DFT results

We ran optPBE-vdW on TaCo2 intermetallic (space group Fd-3m, #227) (on the lattice of PuCo2) and found that its lowest optical-branch frequency at the BZ center (negative for an imaginary mode) is -76.69 1/cm.